a-N$_{40}$O$_{20}$Si$_{40}$, Si-on-N antisite defect, mean over sites by HSE06 (remark: this method failed its lab check in oxides; a learned potential made the glass) → trap level E$_t$ − E$_v$ (2+/+) 0.35 eV, trap depth E$_c$ − E$_t$ (2+/+) 4.33 eV, trap level E$_t$ − E$_v$ (+/0) 1.88 eV, trap depth E$_c$ − E$_t$ (+/0) 2.81 eV, trap level E$_t$ − E$_v$ (0/−) 1.94 eV, trap depth E$_c$ − E$_t$ (0/−) 2.74 eV